First-principles data

dried a-SiO<sub>2</sub> with strained, exposed Si atoms and 1.4 free OH groups per nm², C atom (bonded to H, O and C) of intact adsorbed butanal, surface coverage 0.69 nm⁻²; PBEsol ΔSCF on r2SCAN+rVV10 geometries (remark: not checked against measurements; one small patch, and a learned potential made the glass; the surface is metastable, as it has a lower form; at best metastable, as a reacted form is lower; less sure, as electrons probably drifted into a level that the hole pulls down); core-level C 1s binding-energy shift (relative to C bonded to H, O and C in gaseous butanal): 0.59 eV
OH-terminated m-HfO<sub>2</sub>(-111) (terminal OH: 2.3 nm⁻², bridging OH: 2.3 nm⁻²), C atom (bonded to 2 H, O and C) of intact adsorbed SiMe3(OEt), surface coverage 0.76 nm⁻²; HSE06 ΔSCF on r2SCAN+rVV10 geometries (remark: not checked against measurements); core-level C 1s binding-energy shift (relative to C bonded to 2 H, O and C in gaseous SiMe3(OEt)): -0.35 eV
(2×2)-O/Ru(0001) (0.25 ML, hcp hollow), C atom (bonded to 3 H and C; C-C 1.52 Å) of intact adsorbed SiMe3(NEt2), surface coverage 0.99 nm⁻²; r2SCAN ΔSCF on r2SCAN+rVV10 geometries (remark: not checked against measurements; the hole is probably overscreened in this small cell); core-level C 1s binding-energy shift (relative to C bonded to 3 H and C in gaseous SiMe3(NEt2), after adding the adsorbate-free surface's work function): -0.07 eV; final-state (screening) part of the C 1s shift (relative to C bonded to 3 H and C in gaseous SiMe3(NEt2), after adding the adsorbate-free surface's work function): -1.22 eV
bare Mo(110), C atom (bonded to 3 H and N; one of 3 alike) of intact adsorbed NMe3, coverage 0.89 per nm²; r2SCAN ΔSCF on r2SCAN+rVV10 geometries (remark: not checked against measurements); core-level C 1s binding-energy shift (relative to C bonded to 3 H and N in gaseous NMe3, after adding the adsorbate-free surface's work function): -0.82 eV; initial-state part of the C 1s shift (relative to C bonded to 3 H and N in gaseous NMe3, after adding the adsorbate-free surface's work function): 1.77 eV; final-state (screening) part of the C 1s shift (relative to C bonded to 3 H and N in gaseous NMe3, after adding the adsorbate-free surface's work function): -2.59 eV
Si(100)-(2×1), with one H on each dimer atom, C atom (in C5H3F6O2; bonded to 3 F and C; one of 2 alike) of reacted hexafluoroacetylacetone (enol) (turned into C5H3F6O2 (with H from the slab, on Si)), coverage 0.85 per nm²; r2SCAN ΔSCF on r2SCAN+rVV10 geometries (remark: not checked against measurements; other products may be lower); C 1s XPS chemical shift vs. gas-phase Hhfac (reference C bound to 3 F and C, heavy-neighbor distances 1.34, 1.34, 1.34 and 1.52 Å): -2.10 eV; initial-state part of the C 1s shift (relative to C bonded to 3 F and C in gaseous Hhfac, 1.34, 1.34, 1.34 and 1.52 Å from its heavy neighbours): -1.07 eV; final-state (screening) part of the C 1s shift (relative to C bonded to 3 F and C in gaseous Hhfac, 1.34, 1.34, 1.34 and 1.52 Å from its heavy neighbours): -1.03 eV
amorphous Al<sub>2</sub>O<sub>3</sub> with 7.2 OH groups/nm², C atom (bonded to 3 H and C) of intact adsorbed MeCHO, surface coverage 0.90 nm⁻²; r2SCAN ΔSCF on r2SCAN+rVV10 geometries (remark: not checked against measurements; one small patch, and a learned potential made the glass; the surface is metastable, as it has a lower form; at best metastable, as a reacted form is lower; less sure, as electrons probably drifted into a level that the hole pulls down); core-level C 1s binding-energy shift (relative to C bonded to 3 H and C in gaseous MeCHO): 0.08 eV; final-state (screening) part of the C 1s shift (relative to C bonded to 3 H and C in gaseous MeCHO): -0.85 eV